GGA-PBEsol gives InGa5P5Sb (P3m1) a Voigt–Reuss–Hill shear modulus of 39.53 GPa, a VRH-averaged elastic modulus E of 100.0 GPa, a single-crystal elastic constant C11 of 124.9 GPa, a single-crystal elastic constant C12 of 47.90 GPa, a single-crystal elastic constant C13 of 34.83 GPa and a single-crystal elastic constant C33 of 155.1 GPa.

MACE-MPA-0 (machine-learned potential) predicts that intermetallic LaEr2Al (P4/mmm, no. 123) has a Voigt–Reuss–Hill shear modulus of 30.48 GPa, a VRH-averaged elastic modulus E of 76.01 GPa, a single-crystal elastic constant C11 of 89.40 GPa, a single-crystal elastic constant C12 of 28.69 GPa, a single-crystal elastic constant C13 of 38.89 GPa and a single-crystal elastic constant C33 of 62.01 GPa.

rVV10 gives BaAs2Te4 (R-3m, no. 166) a Voigt–Reuss–Hill shear modulus of 21.65 GPa, a VRH-averaged elastic modulus E of 54.47 GPa, a single-crystal elastic constant C11 of 67.67 GPa, a single-crystal elastic constant C12 of 17.81 GPa, a single-crystal elastic constant C13 of 28.19 GPa and a single-crystal elastic constant C33 of 54.14 GPa.

PET-OMAD-S (machine-learned potential) gives Au2TeS (Cmc21, no. 36) a Voigt–Reuss–Hill shear modulus of 10.05 GPa, a VRH-averaged elastic modulus E of 27.26 GPa, a Voigt-Reuss-Hill Poisson ratio ν_VRH of 0.355, an aggregate compressional wave velocity V_P of 2.155 km/s, a polycrystalline shear wave velocity of 1.020 km/s and a Debye temperature from elastic constants of 118.8 K.

SevenNet-0 (machine-learned potential) gives Sr3AsBi (Pmmn, no. 59) a Voigt–Reuss–Hill shear modulus of 11.61 GPa, a VRH-averaged elastic modulus E of 30.63 GPa, a Voigt-Reuss-Hill Poisson ratio ν_VRH of 0.319, an aggregate compressional wave velocity V_P of 2.996 km/s, a polycrystalline shear wave velocity of 1.545 km/s and a Debye temperature from elastic constants of 154.1 K.

MACE-MPA-0 (machine-learned potential) predicts that strontium lutetium oxide (Sr3Lu4O9) (R3, no. 146) has a Voigt–Reuss–Hill shear modulus of 56.64 GPa, a VRH-averaged elastic modulus E of 146.5 GPa, a single-crystal elastic constant C11 of 209.9 GPa, a single-crystal elastic constant C12 of 93.69 GPa, a single-crystal elastic constant C13 of 55.64 GPa and a single-crystal elastic constant C33 of 234.2 GPa.

PET-OMat-S (machine-learned potential) predicts that Ca2V2O7 (C2/m) has a Voigt–Reuss–Hill shear modulus of 28.19 GPa, a VRH-averaged elastic modulus E of 74.77 GPa, a Voigt-Reuss-Hill Poisson ratio ν_VRH of 0.326, an aggregate compressional wave velocity V_P of 6.160 km/s, a polycrystalline shear wave velocity of 3.129 km/s and a Debye temperature from elastic constants of 419.5 K.

GGA-PBEsol gives NaCuHgSnS4 (I-4, no. 82) a Voigt–Reuss–Hill shear modulus of 15.13 GPa, a VRH-averaged elastic modulus E of 41.41 GPa, a single-crystal elastic constant C11 of 66.39 GPa, a single-crystal elastic constant C12 of 46.17 GPa and a single-crystal elastic constant C13 of 46.80 GPa.